First-principles data

A surface Hf atom (bonded to 5 O and F, and to F of the adsorbate; 3.3 Å below the adsorbate-free surface's top heavy atom) beside intact adsorbed SiF4 on F-terminated amorphous HfO$_{2}$ (6.7 F nm⁻²) (surface coverage 0.84 nm⁻²) was studied in PBEsol ΔSCF on r²SCAN+rVV10 geometries (remark: its lab check passed, but had no case like this; one small patch, and a learned potential made the glass; the surface is metastable, as it has a lower form; a bond of the surface opens; less sure for a transition metal in a compound), where its Hf 4f7/2 core-level shift with respect to the substrate line equals 0.60 eV.
A Hf atom (in C9H24HfN3; bonded to 3 N, and to 2 O of the surface) of the adsorbed product of the step O-H* + Hf(NEtMe)4 → O-Hf(NEtMe)3* + HNEtMe on La$_{2}$O$_{3}$(0001) (hexagonal, hydroxylated, 10.0 OH/nm²) (surface coverage 0.83 nm⁻²) was studied in PBEsol ΔSCF on r²SCAN+rVV10 geometries (remark: not checked against measurements; one of several forms of this termination; the surface is metastable, as it has a lower form; the product may have lower forms; a little less sure, as it converged slowly; less sure for a transition metal in a compound), where its Hf 4f7/2 core-level shift with respect to Hf bound to 4 N in gas-phase TEMAH equals -1.35 eV.
Within HSE06 ΔSCF on r²SCAN+rVV10 geometries, a Hf atom (in a molecule with no bond to the surface; bonded to 3 N and 5 C) of intact adsorbed HfCp(NMe2)3 on clean MgO(100) (surface coverage 0.71 nm⁻²) (remark: not checked against measurements; less sure for a transition metal in a compound) is found to have a shift in Hf 4f7/2 binding energy from that of Hf bound to 3 N and 5 C in tris(dimethylamido)cyclopentadienylhafnium vapour of 0.47 eV.
A Hf atom (in C14H20HfO; bonded to O, H and 7 C, and to Mo of the surface) of reacted Hf(MeCp)2Me(OMe) (rearranged) on clean Mo(110) surface (surface coverage 0.65 nm⁻²) was studied in r²SCAN ΔSCF on r²SCAN+rVV10 geometries (remark: not checked against measurements; other products may be lower; less sure for a transition metal in a compound), where its core-level Hf 4f7/2 binding-energy shift (relative to Hf bonded to O and 11 C in gaseous Hf(MeCp)2Me(OMe), after adding the adsorbate-free surface's work function) equals -0.84 eV, its initial-state part of the Hf 4f7/2 shift (relative to Hf bonded to O and 11 C in gaseous Hf(MeCp)2Me(OMe), after adding the adsorbate-free surface's work function) equals 1.48 eV and its final-state (screening) part of the Hf 4f7/2 shift (relative to Hf bonded to O and 11 C in gaseous Hf(MeCp)2Me(OMe), after adding the adsorbate-free surface's work function) equals -2.32 eV.
A Hf atom (bonded to 4 O, and to 2 Cu of the surface) of intact adsorbed Hf(OtBu)4 on clean Cu(111) surface (surface coverage 0.67 nm⁻²) was studied in PBEsol ΔSCF on r²SCAN+rVV10 geometries (remark: not checked against measurements; less sure for a transition metal in a compound), where its core-level Hf 4f7/2 binding-energy shift (relative to Hf bonded to 4 O in gaseous Hf(OtBu)4, after adding the adsorbate-free surface's work function) equals -0.16 eV.
Within r²SCAN ΔSCF on r²SCAN+rVV10 geometries, a Hf atom (bonded to 4 Cl, and to 3 O of the surface) of intact adsorbed HfCl4 on OH-terminated α-Al$_{2}$O$_{3}$(1$\bar{1}$02) with terminal and bridging OH densities of 4.1 and 4.1 nm⁻², respectively (surface coverage 0.82 nm⁻²) (remark: not checked against measurements; a bond of the surface opens; less sure for a transition metal in a compound) is found to have a Hf 4f7/2 core-level shift with respect to Hf bound to 4 Cl atoms in gaseous HfCl$_{4}$ of -2.20 eV, a Hf 4f7/2 BE shift, initial-state part (reference: Hf bonded to 4 Cl in gas-phase HfCl$_{4}$) of -1.10 eV and a Hf 4f7/2 final-state shift (screening part only) vs. Hf bonded to 4 Cl in HfCl$_{4}$(g) of -1.10 eV.
Within PBEsol ΔSCF on r²SCAN+rVV10 geometries, a Hf atom (in C2H3Cl2HfO2; bonded to 2 O and 2 Cl, and to 2 O of the surface) of the adsorbed product of the step O-HfCl3* + AcOH → O-HfCl2(OAc)* + HCl (earlier: HfCl4 binds at O-H and loses Cl as HCl) on OH-terminated α-cristobalite SiO$_{2}$(101) bearing 4.9 single Si–OH groups per square nanometer (surface coverage 0.61 nm⁻²) (remark: not checked against measurements; the product may have lower forms; less sure for a transition metal in a compound) is found to have a Hf 4f7/2 core-level shift with respect to Hf bound to 4 Cl atoms in gaseous HfCl$_{4}$ of -1.07 eV.
Within r²SCAN ΔSCF on r²SCAN+rVV10 geometries, a Hf atom (bonded to 3 N and 2 C, and to 2 O of the surface) of intact adsorbed HfCp(NMe2)3 on hydroxylated m-ZrO$_{2}$($\bar{1}$11) at a bridging OH coverage of 4.5 nm⁻² (surface coverage 0.75 nm⁻²) (remark: not checked against measurements; partly dissociated, with a bond stretched by over 18%; at best metastable, as a reacted form is lower; a bond of the surface opens; less sure for a transition metal in a compound) is found to have a shift in Hf 4f7/2 binding energy from that of Hf bound to 3 N and 5 C in tris(dimethylamido)cyclopentadienylhafnium vapour of 0.21 eV, an initial-state part of the Hf 4f7/2 shift (relative to Hf bonded to 3 N and 5 C in gaseous HfCp(NMe2)3) of 1.24 eV and a final-state (screening) part of the Hf 4f7/2 shift (relative to Hf bonded to 3 N and 5 C in gaseous HfCp(NMe2)3) of -1.03 eV.
A Hf atom (in C6H18HfN3; bonded to 3 N, and to Ta of the surface) of the adsorbed product of the step Hf(NMe2)4 → Hf(NMe2)3* + NMe2* on bare Ta(110) (coverage 0.81 per nm²) was studied in PBEsol ΔSCF on r²SCAN+rVV10 geometries (remark: not checked against measurements; the product may have lower forms; less sure for a transition metal in a compound), where its ΔBE Hf 4f7/2 + φ (ref. Hf bonded to 4 N in gaseous Hf(NMe2)4, φ of the adsorbate-free surface) equals -0.31 eV.
Within HSE06 ΔSCF on r²SCAN+rVV10 geometries, a Hf atom (in C8H24HfN4; bonded to 4 N, and to Cl of the surface) of reacted Hf(NMe2)4 (turned into C8H24ClHfN4 (with Cl from the slab, on Ge)) on Ge(100)-(2×1):Cl with Cl–Ge–Ge–Cl dimers (surface coverage 0.78 nm⁻²) (remark: not checked against measurements; other products may be lower; less sure for a transition metal in a compound) is found to have a change in hafnium 4f7/2 binding energy from Hf bound to 4 N in tetrakis(dimethylamino)hafnium gas of 0.45 eV.